Computed values

With HSE06, we obtain for LuVO$_3$ (space group #62) (at 5 GPa) a highest spin moment of any atom of 1.849 μB. Measurements on LuVO3 (distorted perovskite, Pnma) at ambient pressure find an ordered moment of 1.18 μB (for V, 4.2 K, neutron diffraction).
With PBEsol+SOC, we obtain for C$_{16}$H$_{24}$I$_4$CuN$_2$ (space group #5) a highest spin moment of any atom of 0.302 μB and a magnitude of the largest atomic orbital magnetic moment of 0.029 μB.
With LAK, we obtain for CrTiSiC3 (space group P3m1) a highest spin moment of any atom of 2.303 μB.
With r²SCAN, we obtain for FePd$_2$Cu (space group #139) (spins up-up-down-down) a highest spin moment of any atom of 3.476 μB and an energy difference E − E(ferromagnetic start) of 90.89 meV per Fe atom.
Calculations on MnAl$_2$TiO$_6$ (space group #146) (+1% biaxial strain in the (0001) plane, other dimensions held) with GGA-PBEsol (remark: not the ground state) yield a highest spin moment of any atom of 4.065 μB, an E$_{strain}$ of 3.186 meV per atom and a mean biaxial stress (tension positive) of 5.290 GPa.
Calculations on C$_6$H$_{18}$Cr$_2$N$_{12}$ (space group #148) (+1.6% uniaxial strain along [1-100]) with HSE06 yield a highest spin moment of any atom of 2.732 μB.
With r²SCAN, we obtain for V$_2$MoSe$_2$Te$_4$ (space group #156) (on the lattice of Nb2MoSe2Te4) a highest spin moment of any atom of 1.194 μB.
With PBEsol+SOC, we obtain for C$_4$H$_{16}$Cl$_4$FeN$_2$ (space group #14) a highest spin moment of any atom of 3.408 μB and a magnitude of the largest atomic orbital magnetic moment of 0.097 μB.
With rev-vdW-DF2, we obtain for AgNiRhCl$_6$ (space group #162) (on the lattice of KNiRhCl6) a highest spin moment of any atom of 1.411 μB.
Calculations on Rb$_3$ErV$_2$O$_8$ (space group #164) (+2.4% biaxial strain in the (11-20) plane, other dimensions held) with TM (remark: not the ground state) yield a highest spin moment of any atom of 2.933 μB.
Calculations on Mn4AgC2As (space group P-6m2) with PBEsol+SOC yield a highest spin moment of any atom of 2.445 μB and a magnitude of the largest atomic orbital magnetic moment of 0.019 μB.
Calculations on Ru$_4$Ag$_2$CuNi$_5$ (space group #8) (Cm order with 44% unlike pairs) with HSE06 yield a highest spin moment of any atom of 2.000 μB.
With HSE12, we obtain for Cr$_3$NiN (space group #115) (on the lattice of Cr3PtN) a highest spin moment of any atom of 2.875 μB.
With r²SCAN+rVV10, we obtain for Cu$_2$InNiF$_8$ (space group #65) a highest spin moment of any atom of 1.745 μB.
With MS0, we obtain for Li$_2$MnCl$_4$ (space group #121) (spins parallel) a highest spin moment of any atom of 4.504 μB.
Calculations on UPd₄Sn (space group F4̄3m) with PBEsol+SOC (remark: doubtful) yield a highest spin moment of any atom of 0.002 μB.